{"formula": "Mo₃V₄W₄", "sg": "C2/m", "xc": "r²SCAN", "nearest neighbours (V–Mo) [Å]": 2.65, "nearest neighbours (V–V) [Å]": 2.65, "nearest neighbours (W–Mo) [Å]": 2.67, "nearest neighbours (W–W) [Å]": 2.68}
{"formula": "AlCd₂F₈K", "sg": "P2/m", "xc": "r²SCAN", "nearest neighbours (Al–F) [Å]": 1.80, "nearest neighbours (Cd–F) [Å]": 2.20, "nearest neighbours (K–F) [Å]": 2.41}
{"formula": "BFeHKO₉P₂", "sg": "P-1", "xc": "r2SCAN+U", "nearest neighbours (H–O) [Å]": 0.97, "nearest neighbours (B–O) [Å]": 1.46, "nearest neighbours (P–O) [Å]": 1.51, "nearest neighbours (Fe–O) [Å]": 1.97, "nearest neighbours (K–O) [Å]": 2.78}
{"formula": "Au₂BiMg₃", "sg": "P4/mmm", "xc": "r²SCAN", "nearest neighbours (Mg–Au) [Å]": 2.82, "nearest neighbours (Bi–Bi) [Å]": 3.33}
{"formula": "Ca₂GeS₃", "sg": "Immm", "xc": "r²SCAN", "nearest neighbours (Ge–S) [Å]": 2.78, "nearest neighbours (Ca–S) [Å]": 2.81}
{"formula": "C₁₇H₁₃CuN₃O₆", "sg": "C2", "xc": "r2SCAN+rVV10", "nearest neighbours (H–O) [Å]": 0.98, "nearest neighbours (H–C) [Å]": 1.08, "nearest neighbours (C–O) [Å]": 1.24, "nearest neighbours (N–O) [Å]": 1.30, "nearest neighbours (N–C) [Å]": 1.34, "nearest neighbours (C–C) [Å]": 1.38}
{"formula": "In₃Te₄", "sg": "P-43m", "xc": "r2SCAN+rVV10", "nearest neighbours (In–Te) [Å]": 2.86}
{"formula": "Cl₈Fe₂KPd", "sg": "C2/m", "xc": "r2SCAN+U+rVV10", "nearest neighbours (Fe–Cl) [Å]": 2.18, "nearest neighbours (Pd–Cl) [Å]": 2.42, "nearest neighbours (K–Cl) [Å]": 3.10}
{"formula": "AgBi2NpO8", "sg": "P-1", "xc": "r²SCAN", "nearest neighbours (Np–O) [Å]": 1.87, "nearest neighbours (Ag–O) [Å]": 2.01, "nearest neighbours (Bi–O) [Å]": 2.16}
{"formula": "Cl₃Ho₅O₁₀Te₂", "sg": "C2/m", "xc": "r²SCAN", "nearest neighbours (Te–O) [Å]": 1.82, "nearest neighbours (Ho–O) [Å]": 2.13, "nearest neighbours (Ho–Cl) [Å]": 2.84}
{"formula": "CuGe₂RhY", "sg": "I-4m2", "xc": "r²SCAN", "nearest neighbours (Cu–Ge) [Å]": 2.44, "nearest neighbours (Rh–Ge) [Å]": 2.44, "nearest neighbours (Y–Ge) [Å]": 3.15}
{"formula": "AcZnPuO6", "sg": "P312", "xc": "r2SCAN+U", "nearest neighbours (Pu–O) [Å]": 2.00, "nearest neighbours (Zn–O) [Å]": 2.11, "nearest neighbours (Ac–O) [Å]": 2.52}
{"formula": "Co₂MgTi", "sg": "P4/mmm", "xc": "r²SCAN", "nearest neighbours (Mg–Co) [Å]": 2.58, "nearest neighbours (Ti–Co) [Å]": 2.58}
{"formula": "B₂CaIr₃", "sg": "P6/mmm", "xc": "r²SCAN", "nearest neighbours (Ir–B) [Å]": 2.18, "nearest neighbours (Ca–Ca) [Å]": 2.92}
{"formula": "Ga₂InZn", "sg": "P2₁/m", "xc": "r²SCAN", "nearest neighbours (Zn–Ga) [Å]": 2.68, "nearest neighbours (Zn–In) [Å]": 2.71}
{"formula": "MgFe2NbO6", "sg": "P1", "xc": "r2SCAN+U", "nearest neighbours (Nb–O) [Å]": 1.90, "nearest neighbours (Fe–O) [Å]": 1.93, "nearest neighbours (Mg–O) [Å]": 2.04}
{"formula": "AgBa₂O₆Te", "sg": "Fm-3m", "xc": "r²SCAN", "nearest neighbours (Te–O) [Å]": 1.94, "nearest neighbours (Ag–O) [Å]": 2.24, "nearest neighbours (Ba–O) [Å]": 2.96}
{"formula": "CaIrSi", "sg": "P4/nmm", "xc": "r²SCAN", "nearest neighbours (Ir–Si) [Å]": 2.42, "nearest neighbours (Ca–Si) [Å]": 3.08}
{"formula": "K₂O₆PuSr₂", "sg": "C2/m", "xc": "r2SCAN+U", "nearest neighbours (Pu–O) [Å]": 2.06, "nearest neighbours (Sr–O) [Å]": 2.48, "nearest neighbours (K–O) [Å]": 2.75}
{"formula": "Rb₂S₇SrU₂", "sg": "I4/mmm", "xc": "r2SCAN+rVV10", "nearest neighbours (U–S) [Å]": 2.45, "nearest neighbours (Rb–S) [Å]": 3.32, "nearest neighbours (Sr–S) [Å]": 3.44}
{"formula": "AlNi₂Sr", "sg": "R-3m", "xc": "r²SCAN", "nearest neighbours (Ni–Al) [Å]": 2.42, "nearest neighbours (Sr–Ni) [Å]": 2.95}
{"formula": "C₁₃H₁₆N₆O", "sg": "P-1", "xc": "r2SCAN+rVV10", "nearest neighbours (H–O) [Å]": 0.99, "nearest neighbours (H–N) [Å]": 1.01, "nearest neighbours (C–H) [Å]": 1.08, "nearest neighbours (C–N) [Å]": 1.31}
{"formula": "Cu₂ScY", "sg": "Amm2", "xc": "r²SCAN", "nearest neighbours (Cu–Cu) [Å]": 2.61, "nearest neighbours (Sc–Cu) [Å]": 2.72, "nearest neighbours (Y–Cu) [Å]": 2.83}
{"formula": "CoCuHfZr", "sg": "F-43m", "xc": "r²SCAN", "nearest neighbours (Hf–Co) [Å]": 2.79, "nearest neighbours (Hf–Cu) [Å]": 2.79, "nearest neighbours (Zr–Co) [Å]": 2.79}